compound, space group, case, theory, result
monoclinic LiY2CuSe4, #14, -, r²SCAN, V/N 24.1 Å³/atom
rhombohedral MgTi3O6, #148, -, r²SCAN+U, computed direct band gap 1.09 eV
La2TaO5(OH), P21/c, -, HSE06, V/N 12.3 Å³/atom
rhombohedral CeThN2, #166, -, r²SCAN, ρ 9.80 g/cm³; signed distance to the hull of all other phases (positive above) 12 meV atom⁻¹; cohesion energy 6.60 eV atom⁻¹; electronic DOS g(E_F) 0.59 per eV per atom
LiMg3Ti7SiO16, P1, -, HSE06, computed energy band gap 1.96 eV
tetragonal SiAs2Te4, #84, -, HSE06, computed direct band gap 1.56 eV; computed band gap including spin-orbit coupling 1.14 eV
Li2TaO3, Immm, -, r²SCAN, ρ 7.38 g/cm³; signed distance to the hull of all other phases (positive above) 100 meV atom⁻¹; cohesion energy 5.84 eV atom⁻¹; electronic DOS g(E_F) 0.18 per eV per atom
tetragonal LiAlSnTa2WO12, #113, -, r²SCAN, total magnetic moment per atom 0.00 Bohr magnetons per atom
Tl2Ag2HfTe4, P42/mcm, "neutral Ag vacancy, Ag-rich", r²SCAN+rVV10, formation enthalpy 0.89 eV
orthorhombic SmYGe2, #31, -, r²SCAN, bulk modulus K 84 GPa
hexagonal CoNiSn, #194, -, r²SCAN, maximum atomic magnetic moment μ_max 1.66 μ_B; net magnetization 0.00 T; abs(P(E_F)) 0.00 %; FM stabilisation energy against the most favourable competing order -54 meV per magnetic atom
tetragonal Sr4Ti3GeO12, #83, -, r²SCAN, ion-clamped dielectric constant (r²SCAN) 5.18